Task: estimate the PBEsol on HSE06 geometries result for a substitutional Mn atom (MnGe) in Ge (at the measured lattice, charge -1, spin 2, about Cs symmetry, nucleus: Mn with 4 Ge at 2.46 to 2.50 Å, part of the defect and with the most spin) (remark: not checked against measurements).
Answer: e²Qq/h (⁵⁵Mn) 37.7 MHz

Task: estimate the r²SCAN result for antipolar o-ZrO2 (Pbca) with Ce substituted at 12.5% of the cation sites (coherent with the (111) plane of the polar phase at +2% biaxial strain, in its own most stable orientation, one SQS supercell (Zr28Ce4O64)) (remark: not checked against measurements).
Answer: shortest pseudocubic lattice parameter 5.158 Å, b_pc (a_pc ≤ b_pc ≤ c_pc) 5.191 Å and long-axis lattice parameter of the pseudocubic cell 5.351 Å

Task: estimate the HSE06 on r2SCAN+rVV10 geometries result for yttrium- and vanadium-codoped HfO2, space group Pbcn (No. 60), cation-site fractions 3.12% Y and 3.12% V (unstressed, disorder represented by a single Hf30YVO64 quasirandom cell) (remark: not checked against measurements).
Answer: total energy difference with respect to the polar Pca2_1 polymorph -12.2 meV per formula unit

Q: What does PBEsol with a finer k-mesh on r2SCAN+rVV10 geometries give for a shorted capacitor of polar (Pca21) Hf0.5Zr0.5O2 (001) between Mo(110) electrodes (8 cation planes thick, ordered alloy, bcc Mo strained to fit the film, abrupt single-domain model, polarization counted from cubic fluorite, with 1/6 O added for each outermost cation at its top interface, at the top electrode) (remark: the same calculation in r2SCAN+rVV10 missed its lab check; includes any change in the interface's bonding)?
A: The Δφ_Bn on switching P from pointing toward the electrode to pointing away from it is -0.23 eV.

Task: estimate the r2SCAN+rVV10//rev-vdW-DF2 result for SiH(CH3)3* → Si(CH3)3* + H* on Mo(110) precovered with 5.3 Br/nm² (1.12 nm² surface supercell) (remark: the same calculation in rev-vdW-DF2 missed its lab check on clean surfaces' barriers; the layer rearranges into a higher form than its reference, and a lower one may exist).
Answer: transition-state energy relative to the adsorbed reactant 0.08 eV

Task: estimate the optB86b-vdW on r2SCAN geometries result for Ge on W's site in WN (Pm-3m) (rich limits set by the pure elements or spontaneous vacancies, ignoring other compounds) (remark: not checked against measurements).
Answer: solution energy of Ge under W-rich conditions, relative to bulk Ge 3.87 eV and solution energy of Ge under N-rich conditions, relative to bulk Ge 2.79 eV

Task: estimate the r2SCAN+rVV10 result for a ferroelectric o-phase (Pca21) ZrO2 (001) layer between two grounded Pt (110) contacts (8 cation planes thick, fcc Pt strained to fit the film, abrupt single-domain model, polarization counted from cubic fluorite, polarized from bottom to top, with one O moved from the film's outermost layer into the electrode at the bottom interface, one per 80 Å², neutral cell, planes counted from the interface that the polarization points away from) (remark: not checked against measurements; the electrode is strained by up to 5.3%; an electrode reconstructed; the defect may be spread over several sites).
Answer: defect-induced Δ(E_band − E_F) in cation plane 1 -0.02 eV, defect-induced Δ(E_band − E_F) in cation plane 2 -0.05 eV, defect-induced Δ(E_band − E_F) in cation plane 3 -0.05 eV, defect-induced Δ(E_band − E_F) in cation plane 4 -0.04 eV, defect-induced Δ(E_band − E_F) in cation plane 5 -0.04 eV and defect-induced Δ(E_band − E_F) in cation plane 6 -0.03 eV

Q: What does GGA-PBEsol give for the band of the antisymmetric C-H stretch of CH3 bonded to Si (6 modes per cell) at the reacting site after the step SiMe3(NMe2) → SiMe3* + NMe2* on bare Cu(111) (0.9 nm² cell) (remark: such values missed their lab check in r2SCAN+rVV10; the product may have lower forms)?
A: The ω_harm (intensity-weighted mean) is 3000 cm-1.

Q: What does r²SCAN give for an O atom (bonded to 2 In and 2 Ga; 2.89 Å from the defect) at an O vacancy holding two H (charge +2; as one H on metal and a hydroxyl; the missing O was bonded to 1 In and 2 Ga; nearest metals Ga at 1.8 Å, Ga at 2.0 Å, In at 2.6 Å, In at 3.3 Å and In at 3.3 Å) in amorphous In-Ga oxide (In:Ga = 2:1) (remark: not checked against measurements; a learned potential made the glass; includes a lasting rearrangement of the glass; without the cell's charged background, about 0.2 eV higher per unit of positive charge; with the core hole its sign may differ)?
A: The ΔE_B(O 1s, initial state) with respect to the pristine-film O average is 1.05 eV and the initial-state O 1s core-level binding energy shift relative to the same atom in the defect-free structure is 0.57 eV.

Task: estimate the RPBE on r2SCAN geometries result for the recoil ejection of SiF(OH) from the surface of α-quartz SiO2 (0001) face, 9.7 geminal silanols per square nanometre, after adding 0.7 HF units per square nanometre (whole SiF(OH) group kicked along the outward surface normal, 2 Si–O bonds to the surface, group's Si atom 3.17 Å below the topmost atom, 1.44 nm² cell, 0 K) (remark: not checked against measurements).
Answer: single-point removal energy of neutral SiF(OH) with no geometry optimization 9.59 eV

Task: estimate the LAK on r2SCAN geometries result for an O atom (bonded to 1 In and 3 Zn; 2.92 Å from the defect) at an O vacancy holding one H (charge +1; as H on metal; the missing O was bonded to 4 Zn; nearest metals Zn at 1.9 Å, Zn at 2.0 Å, Zn at 2.1 Å, Zn at 2.1 Å and Zn at 3.5 Å) in a-InZnO (In:Zn = 1:5) (remark: such values missed their lab check; a learned potential made the glass).
Answer: C_Q(¹⁷O) 2.76 MHz

Task: estimate the r²SCAN result for a Zn atom (bonded to 3 O and 1 H; to 4 O without the defect; 1.78 Å from the defect) at an O vacancy with one H 2.3 Å away (charge -1; as H on metal; the missing O was bonded to 1 In and 3 Zn; the metals nearest to the vacant site are In at 1.9 Å, Zn at 2.0 Å, Zn at 2.2 Å, Zn at 2.2 Å and In at 3.0 Å) in a-InZnO (In:Zn = 1:1) (remark: not checked against measurements; a learned potential made the glass; it may ionize in a larger cell; metals trap two of the electrons, and in HSE06 such forms are almost never as stable as charge +1; without the cell's charged background, about 0.2 eV higher per unit of positive charge; with the core hole its sign may differ).
Answer: ΔE_B(Zn 1s, initial state) with respect to the pristine-film Zn average 0.54 eV and initial-state Zn 1s core-level binding energy shift relative to the same atom in the defect-free structure 0.32 eV